Calculated properties

Cs₂Mg₃Zr₂S₈ (P1̄) by PBEsol (remark: doubtful) → effective mass of electrons 2.51 m_e
Hf₃TaAs (Pm3̄m) by MACE-MPA-0 (machine-learned potential) → mean atomic volume 23.3 Å^3/atom
Cu₃AuInSn (P3m1) by SevenNet-l3i5 (machine-learned potential) → E_form 0.02 eV atom⁻¹
CaTl₂I₄ (C2/m), -3.6% uniaxial strain along [010] by PBEsol → ε(0) 10.8
1T-MnSe2 (P-3m1) by rVV10 → magnetic moment per atom 0.96 μ_B/atom [experimental value: MnSe2 (P-3m1): saturation moment per atom 1.3 μB (monolayer, film, approximate, MBE-grown on GaSe-seeded GaAs)]
LaPdSb (F4̄3m) by r2SCAN → mean atomic volume 26.5 Å^3/atom
Rb₂TaSCl₅ (I4mm) by PET-MAD-S 1.6+D3(BJ) (machine-learned potential) → E_form -1.94 eV atom⁻¹
Lu2PtAg (P4/mmm) by PBEsol → second-order elastic constant C13 87.24 GPa, second-order elastic constant C33 131.7 GPa, second-order elastic constant C44 47.09 GPa, orientationally averaged unscreened plasma frequency 6.049 eV, bare in-plane plasma frequency ωp,ab 6.079 eV, Drude plasma energy ħω_p along the c axis 5.990 eV
SrGaB₂S₃O₃ (P1) by rVV10 (remark: doubtful: it includes the strain energy of another functional's geometry) → mixing energy relative to SrGaB₂O₆ and SrGaB₂S₆ in the R3̄ structure -38.70 meV per atom
Ti₂Rh (I4/mmm) by GW (G0W0@PBEsol) → calculated band-gap energy 0.00 eV [experimental value: Ti2Rh (phase not stated): band gap 0 eV (a metal, no gap)]
Ti₃TaIn₂ (P4/mmm) by HSE06 → average DOS within approximately ±0.2 eV of the Fermi level 0.338 states/eV per atom
Hf₃Zn₂In (P4/mmm), +1% uniaxial strain along [001], other dimensions held by r2SCAN (remark: without LO-TO splitting) → top zone-centre optical mode 181 cm⁻¹
CaGe₂Zn₂ (I4/mmm) by vdW-DF2 → E_form -0.27 eV atom⁻¹
Sc₃GeS₂ (P3̄m1) by r2SCAN → ρ0λ along c 26.49 10⁻¹⁶ Ω m²
HfTiCu (I4mm) by r2SCAN → calculated band-gap energy 0.00 eV
ordered Si₀.₅Sn₀.₅O₂ (Cmmm) by HSE06 → calculated minimum vertical band gap 4.251 eV
K₃AgCl₄ (Cmmm) by LDA → calculated band-gap energy 2.73 eV
Mn₂FePb (P4/mmm) by PBEsol → calculated density 10.65 g/cm^3, avg. NN distance rNN 2.710 Å, length of lattice vector a 3.967 Å, unit-cell edge length c 3.694 Å, ⟨dNN⟩ (Pb site, 14-fold coordination) 2.878 Å
Na2Be2SbAs (P-6m2), 1 + 1 superlattice by PET-MAD-S 1.6 (machine-learned potential) → mean atomic volume 20.9 Å^3/atom
wurtzite ZnTe, +4.5% uniaxial strain along [0001], other dimensions held by LDA → strain energy 16.50 meV per atom, uniaxial normal stress (compression negative) 4.533 GPa
BaB₂HfO₆ (R3̄), +1% uniaxial strain along [11-20] by PBEsol → strain energy 0.685 meV per atom, uniaxial normal stress (compression negative) 1.725 GPa
Hg₃SeTe₂ (I4̄m2), -2.25% uniaxial strain along [100], other dimensions held by PET-OMAD-S (machine-learned potential) → strain energy 3.434 meV per atom, uniaxial normal stress (compression negative) -1.523 GPa
NbMo₄Si (Amm2) by LDA → calculated band-gap energy 0.00 eV
Cu₂CoSiSe₄ (Fmm2) by r2SCAN → calculated band-gap energy 0.28 eV
AlCo2Ni (P4/mmm) by WC → average DOS within approximately ±0.2 eV of the Fermi level 1.183 states/eV per atom, mean carrier speed at the Fermi energy 1.887 10⁵ m/s, spin polarization P close to the Fermi level -73.19 %, highest spin moment of any atom 1.357 Bohr magnetons
SrP (P6̄2m) by PBEsol → calculated minimum vertical band gap 1.088 eV
MgZrIrAl (F4̄3m) by PET-OMat-S (machine-learned potential) → aggregate compressional wave velocity VP 5.130 km s⁻¹, polycrystalline transverse sound velocity 2.683 km s⁻¹, Debye temperature ΘD from the average sound velocity 349.1 K
CsK2Rb2F5 (C2/m), -3% uniaxial strain along [001] by PET-OMat-S (machine-learned potential) → mean atomic volume 22.8 Å^3/atom
hcp Cd, -2.25% uniaxial strain along [11-20] by r2SCAN → lowest q = 0 optical phonon frequency ν_opt (minus sign if imaginary) 30.73 cm⁻¹
MnRh₂Ga (Fm3̄m) by PBEsol → average DOS within approximately ±0.2 eV of the Fermi level 0.623 states/eV per atom, mean carrier speed at the Fermi energy 2.195 10⁵ m/s, spin polarization P close to the Fermi level 86.83 %, highest spin moment of any atom 3.407 Bohr magnetons
CaAg₃Au₂ (Imm2) by HSE06 → average DOS within approximately ±0.4 eV of the Fermi level 0.307 states/eV per atom, highest phonon frequency at q = 0 for the cell used in the calculation 222.3 cm⁻¹, mixing energy relative to CaAu₅ and CaAg₅ in the F4̄3m structure -48.08 meV per atom
γ′-Ni₃Al (Pm3̄m), +0.8% biaxial strain in the (001) plane by EAM (force field) → mean atomic volume 11.1 Å^3/atom